DFT (PBEsol) predicts that Mg3SSe2 [Imm2] (remark: without LO-TO splitting) has a maximum zone-center phonon frequency (no LO-TO splitting) of 330 1/cm.